Within DFT-r2SCAN, SiGe in P4$_3$22, tetragonal (uniaxial strain ε = +2.4% along [001]) is found to have a theoretical lowest direct bandgap of 0.658 eV.
W$_4$Cu in I4/mmm, tetragonal was studied in DFT-r2SCAN, where its c-axis resistivity–mean free path product equals 14.97 10⁻¹⁶ Ω m².